Task: estimate the PBE result for SrO2 [I4/mmm, No. 139].
Answer: frequency of the lowest Γ-point optical mode (negative values denote imaginary frequencies) -37.47 cm⁻¹